Calculated properties

AgCu3Au4Sn4 in C2/m
functional: DFT (r2SCAN)
unit cell dimension a: 5.827 angstrom
unit-cell edge length b: 13.04 angstrom
length of lattice vector c: 5.910 angstrom
volumetric mass density: 11.55 g/cm^3
average distance from each atom to its closest neighbor: 2.701 angstrom
angle between the a and c axes of the conventional cell: 91.11 deg

AgCd2InSe4 in Fmm2, orthorhombic
functional: hybrid DFT (HSE06)
unit cell dimension a: 8.715 angstrom
unit-cell edge length b: 8.710 angstrom
length of lattice vector c: 12.07 angstrom
volumetric mass density: 5.532 g/cm^3
average distance from each atom to its closest neighbor: 2.625 angstrom
mean separation ⟨d⟩ between indium and its 4 closest neighbors: 2.600 angstrom

LaRhZn11 in P-1, triclinic
functional: DFT (r2SCAN)
unit cell dimension a: 5.075 angstrom
unit-cell edge length b: 6.827 angstrom
length of lattice vector c: 6.840 angstrom

FeW15B8 in Imm2, orthorhombic
functional: DFT (r2SCAN)
unit cell dimension a: 7.861 angstrom
unit-cell edge length b: 9.450 angstrom
length of lattice vector c: 7.825 angstrom

TiSn4S7Se3 in P3m1, P substituting for Se (site 1 of 3), 16.7% P
functional: r2SCAN+D3(BJ)
unit cell dimension a: 3.663 angstrom
length of lattice vector c: 29.58 angstrom
average distance from the dopant site to its 3 nearest neighbors: 2.513 angstrom
lattice volume change on a per-atom basis: -1.137 %

Au3AgSn3 in R-3, rhombohedral
functional: DFT (r2SCAN)
unit cell dimension a: 8.112 angstrom
length of lattice vector c: 17.41 angstrom

scheelite SrWO4 in I41/a, Cu substituting for W, 1 in 8
functional: hybrid DFT (HSE06)
unit cell dimension a: 5.460 angstrom
length of lattice vector c: 12.07 angstrom
average distance from the dopant site to its 4 nearest neighbors: 1.873 angstrom
lattice volume change on a per-atom basis: 1.122 %

Hf5CuSb3 in P63/mcm, hexagonal, Bi substitutional on Sb (Bi(Sb)), 1 in 12
functional: DFT (r2SCAN)
unit cell dimension a: 8.549 angstrom
length of lattice vector c: 5.731 angstrom
average distance from the dopant site to its 9 nearest neighbors: 3.039 angstrom
lattice volume change on a per-atom basis: 0.489 %